PET-OMat-S+D3(BJ) (machine-learned potential) gives rhombohedral Sb2Te3 [R-3m] (+1.2% shear strain between [11-20] and [1-100]) an E(ε) − E(0) of 0.316 meV per atom and a τ of 0.257 GPa. DFT (LDA) gives monoclinic SeTe [C2/m] (+2% (001) biaxial strain) (remark: doubtful: it relaxed to a cell whose proportions differ from the given one's by over 8%) an E(ε) − E(0) of 4.415 meV per atom and a mean in-plane stress σ_∥ (positive = tensile) of 1.109 GPa. DFT (r2SCAN) gives hexagonal ZnS [P63mc] (+3% equibiaxial strain in (0001), other strain components zero) an E(ε) − E(0) of 19.24 meV per atom and a mean in-plane stress σ_∥ (positive = tensile) of 5.053 GPa. DFT-PBEsol predicts that Ba2Sr4N3H3 [C2/m] (+1.5% biaxial strain in the (010) plane, other dimensions held) has an E(ε) − E(0) of 2.442 meV per atom and a mean in-plane stress σ_∥ (positive = tensile) of 1.274 GPa. DFT (r2SCAN) predicts that monoclinic La2Mo4O15 [P21/c] (+1% (001) biaxial strain) has an E(ε) − E(0) of 0.791 meV per atom and a mean in-plane stress σ_∥ (positive = tensile) of 0.870 GPa. PET-OMAD-S (machine-learned potential) gives triclinic Cu2HgSiS2TeSe [P1] (-4.5% equibiaxial strain in (001), other strain components zero) an E(ε) − E(0) of 44.09 meV per atom and a mean in-plane stress σ_∥ (positive = tensile) of -7.917 GPa. PET-OMAD-S (machine-learned potential) predicts that tetragonal Ti4O5 [I4/m] (uniaxially strained by +3% along [001]) has an E(ε) − E(0) of 11.18 meV per atom and a uniaxial normal stress (compression negative) of 11.64 GPa. PET-OMAD-S (machine-learned potential) gives OsRuRh8 [P2/m] (-1% biaxial strain in the (100) plane) an E(ε) − E(0) of 5.469 meV per atom and a mean in-plane stress σ_∥ (positive = tensile) of -6.596 GPa. PET-OMAD-S (machine-learned potential) predicts that orthorhombic TiAl2 [Pmmn] (-0.75% (001) biaxial strain) has an E(ε) − E(0) of 1.048 meV per atom and a mean in-plane stress σ_∥ (positive = tensile) of -1.379 GPa. PET-OMat-S (machine-learned potential) gives monoclinic Pb3SnS4 [C2/c] (uniaxially strained by -1.5% along [001]) an E(ε) − E(0) of 0.936 meV per atom and a uniaxial normal stress (compression negative) of -0.750 GPa. DFT (r2SCAN) predicts that orthorhombic BaYAgSe3 [Cmcm] (+2% equibiaxial strain in (001), other strain components zero) has an E(ε) − E(0) of 7.282 meV per atom and a mean in-plane stress σ_∥ (positive = tensile) of 2.117 GPa. CHGNet 0.3.0 (machine-learned potential) predicts that CoNiFeCu [Pmm2] (+1.5% biaxial strain in the (001) plane) has an E(ε) − E(0) of 2.551 meV per atom and a mean in-plane stress σ_∥ (positive = tensile) of 2.412 GPa. DFT-PBEsol predicts that hexagonal Pd2Pb [P63/mmc] (-1% (0001) biaxial strain) has an E(ε) − E(0) of 3.253 meV per atom and a mean in-plane stress σ_∥ (positive = tensile) of -3.027 GPa. DFT-PBEsol gives GaBP2 [P3m1] (+0.8% biaxial strain in the (11-20) plane) an E(ε) − E(0) of 1.841 meV per atom and a mean in-plane stress σ_∥ (positive = tensile) of 2.247 GPa. r2SCAN+D3(BJ) predicts that monoclinic Sb2SSeTe [C2/m] (-3% equibiaxial strain in (100), other strain components zero) has an E(ε) − E(0) of 19.35 meV per atom and a mean in-plane stress σ_∥ (positive = tensile) of -3.875 GPa. MACE-MPA-0 (machine-learned potential) predicts that Ca4TeSF4 [Cmmm] (-1.2% uniaxial strain along [010]) has an E(ε) − E(0) of 0.924 meV per atom and a uniaxial normal stress (compression negative) of -1.337 GPa. MACE-MPA-0 (machine-learned potential) predicts that PbO2 [Pnma] (+1.5% biaxial strain in the (010) plane, other dimensions held) has an E(ε) − E(0) of 4.363 meV per atom and a mean in-plane stress σ_∥ (positive = tensile) of 3.148 GPa. r2SCAN+rVV10 predicts that trigonal PtSSe [P3m1] (+3% equibiaxial strain in (0001), other strain components zero) has an E(ε) − E(0) of 26.36 meV per atom and a mean in-plane stress σ_∥ (positive = tensile) of 6.650 GPa. PET-OMat-S (machine-learned potential) gives monoclinic ordered Hf0.75Zr0.25PdGe [Pm] (-1% (001) biaxial strain) an E(ε) − E(0) of 2.869 meV per atom and a mean in-plane stress σ_∥ (positive = tensile) of -2.738 GPa. PET-OMAD-S (machine-learned potential) predicts that Ta3Ge [I-4] (+1.5% biaxial strain in the (001) plane) has an E(ε) − E(0) of 7.594 meV per atom and a mean in-plane stress σ_∥ (positive = tensile) of 4.758 GPa. PET-MAD-S 1.6+D3(BJ) (machine-learned potential) predicts that Y3GaO6 [Cmc21] (+0.8% uniaxial strain along [100]) has an E(ε) − E(0) of 0.571 meV per atom and a uniaxial normal stress (compression negative) of 1.736 GPa. SevenNet-l3i5 (machine-learned potential) predicts that Ta2Nb2CN3 [Cm] (-3% uniaxial strain along [100], other dimensions held) has an E(ε) − E(0) of 15.55 meV per atom and a uniaxial normal stress (compression negative) of -15.31 GPa. DFT (LDA) gives Ta2V3W [R-3m] (+2% biaxial strain in the (11-20) plane) an E(ε) − E(0) of 11.93 meV per atom and a mean in-plane stress σ_∥ (positive = tensile) of 6.329 GPa. EAM (force field) gives rhombohedral Pd2Co3Ni2 [R3m] (-3% equibiaxial strain in (11-20), other strain components zero) an E(ε) − E(0) of 29.57 meV per atom and a mean in-plane stress σ_∥ (positive = tensile) of -14.01 GPa. PET-OMat-S (machine-learned potential) gives monoclinic MgAgAlSe3 [Cm] (uniaxially strained by -3% along [010]) an E(ε) − E(0) of 3.775 meV per atom and a uniaxial normal stress (compression negative) of -1.567 GPa. EAM (force field) gives monoclinic Co2NiCu2 [C2/m] (uniaxially strained by +1% along [010]) an E(ε) − E(0) of 0.613 meV per atom and a uniaxial normal stress (compression negative) of 1.686 GPa. DFT-PBEsol gives trigonal ordered HgSe0.8Te0.2 [P3m1] (uniaxially strained by -1% along [0001]) an E(ε) − E(0) of 0.566 meV per atom and a uniaxial normal stress (compression negative) of -0.586 GPa. DFT (r2SCAN) predicts that orthorhombic BaCuZn2 [Cmcm] (+3% (100) biaxial strain) has an E(ε) − E(0) of 9.075 meV per atom and a mean in-plane stress σ_∥ (positive = tensile) of 1.839 GPa. DFT (r2SCAN) gives RhNiPt2Al4 [Imm2] (-1.6% uniaxial strain along [010]) (remark: doubtful: the k-mesh, or the interpolation on it, may be too coarse) an E(ε) − E(0) of 0.107 meV per atom and a uniaxial normal stress (compression negative) of -0.092 GPa. PET-OMat-S+D3(BJ) (machine-learned potential) gives tetragonal AlGeTaO6 [P42nm] (uniaxially strained by +1% along [001]) an E(ε) − E(0) of 1.224 meV per atom and a uniaxial normal stress (compression negative) of 3.811 GPa. rigid-ion Morse (force field) gives orthorhombic MgGeO3 [Pbca] (-0.75% (001) biaxial strain) an E(ε) − E(0) of 0.714 meV per atom and a mean in-plane stress σ_∥ (positive = tensile) of -1.287 GPa. PET-MAD-S 1.6 (machine-learned potential) predicts that NaSn2As2 [R-3m] (+0.75% uniaxial strain along [1-100]) has an E(ε) − E(0) of 0.194 meV per atom and a uniaxial normal stress (compression negative) of 0.334 GPa.